Simulation summary

Crystal & Space group & Theory & Calculated band gap [eV] \\
\hline
K3Tl3RuO8 & C2/m & HSE06 hybrid DFT & 0.0 \\